clean AlN(000-1)-(2×2) with Al adatoms, neutral Sb atom on N's site, surface cell area 1.00 nm² by r²SCAN+rVV10 (remark: includes a rearrangement of the surface) → Bader charge of the Sb atom (in the top atomic layer (a site that bears an adatom)) -1.89 e, Bader charge of the Sb atom (in the top atomic layer (a threefold site)) -1.59 e, q_Bader(Sb), third atomic layer -2.05 e